First-principles data

- CaZn(TeO3)2 [C2/c, #15]: r²SCAN+rVV10 bulk modulus B 31 GPa